Computed values

Task: estimate the PBEsol result for F migration along the hcp Ru (20-21)[1-210] symmetric tilt GB (remark: the same calculation in r2SCAN missed its lab check).
Answer: migration barrier of the pair of substitutional F and a vacancy on Ru sites (along [1-210]) 1.70 eV, migration barrier of the pair of substitutional F and a vacancy on Ru sites (along [10-1-4]) 3.88 eV, migration barrier of the interstitial F (along [1-210]) 0.59 eV and migration barrier of the interstitial F (along [10-1-4]) 2.35 eV